With r2SCAN+rVV10, we obtain for the reaction O-H* + Ru(tmm)(CO)3 → O-Ru(CO)3(tmm·H)* (Ru(tmm)(CO)3 = tricarbonyl(trimethylenemethane)ruthenium) at a full inhibitor layer of acetylacetone (enol) (bound by Hacac + OH* → C5H7O2* + H2O; 3.3 per nm²), less one molecule per cell, on amorphous HfO2 surface bearing 6.7 OH groups per nm² (1.19 nm² of surface per supercell) (remark: an unconfirmed saddle; one patch of a glass that a learned potential made) a reacting H-C distance at the transition state of 1.83 Å, a reacting Ru-O distance at the transition state of 2.94 Å, a reacting O-H distance at the transition state of 0.98 Å and a reacting Ru-C distance at the transition state of 3.35 Å. With r2SCAN+rVV10, we obtain for the reaction O-H* + Hf(MeCp)2Me2 → O-Hf(MeCp)2Me* + CH4 (Hf(MeCp)2Me2 = dimethylbis(methylcyclopentadienyl)hafnium) at a full inhibitor layer of acetic acid (bound by AcOH + OH* → C2H3O2* + H2O; 3.4 per nm²), less one molecule per cell, on amorphous SiO2 with 4.1 OH per nm² (1.45 nm² cell) (remark: an unconfirmed saddle; one patch of a glass that a learned potential made; the slab has a lower form) a reacting H-C distance at the transition state of 1.56 Å, a reacting Hf-O distance at the transition state of 2.47 Å, a reacting O-H distance at the transition state of 1.07 Å and a reacting Hf-C distance at the transition state of 2.47 Å. With r2SCAN+rVV10, we obtain for the reaction O-H* + Ru(EtCp)2 → O-Ru(EtCp)* + EtCpH (Ru(EtCp)2 = bis(ethylcyclopentadienyl)ruthenium) at a full inhibitor layer of trimethoxy(propyl)silane (bound by Si(nPr)(OMe)3 + H* → SiC5H13O2* + CH4O; 2.0 per nm²), less one molecule per cell, on amorphous TiO2 surface bearing 4.1 OH groups per nm² (1.46 nm² of surface per supercell) (remark: one patch of a glass that a learned potential made) a reacting H-C distance at the transition state of 1.39 Å, a reacting Ru-O distance at the transition state of 2.13 Å, a reacting O-H distance at the transition state of 1.21 Å, a d(Ru–C)_TS, shortest of 5 reacting pairs of 2.21 Å and a longest reacting Ru–C bond distance in the transition-state structure, of 5 of 3.02 Å. Calculations on the reaction N-H* + RuCp2 → N-Ru(C5H5)* + CpH (RuCp2 = bis(cyclopentadienyl)ruthenium) at a full inhibitor layer of acetylacetone (enol) (bound by Hacac + NH2* → C5H7O2* + NH3; 3.4 per nm²), less one molecule per cell, on a-Si3N4 with 4.3 NH2/nm² and 4.3 NH/nm² (1.16 nm² of surface per supercell) with r2SCAN+rVV10 (remark: one patch of a glass that a learned potential made; the slab has a lower form) yield a reacting H-C distance at the transition state of 2.45 Å, a reacting Ru-N distance at the transition state of 2.25 Å, a reacting N-H distance at the transition state of 1.50 Å, a d(Ru–C)_TS, shortest of 5 reacting pairs of 2.13 Å and a longest reacting Ru–C bond distance in the transition-state structure, of 5 of 3.02 Å. With r2SCAN+rVV10, we obtain for the reaction O-H* + Ru(tmm)(CO)3 → O-Ru(CO)3(tmm·H)* (Ru(tmm)(CO)3 = tricarbonyl(trimethylenemethane)ruthenium) at a full inhibitor layer of aniline (bound by aniline + OH* → C6H6N* + H2O; 3.9 per nm²), less one molecule per cell, on amorphous Ta2O5 surface bearing 4.7 OH groups per nm² (1.27 nm² of surface per supercell) (remark: one patch of a glass that a learned potential made; the slab has a lower form) a reacting H-C distance at the transition state of 1.28 Å, a reacting Ru-O distance at the transition state of 3.03 Å, a reacting O-H distance at the transition state of 1.50 Å and a reacting Ru-C distance at the transition state of 2.37 Å.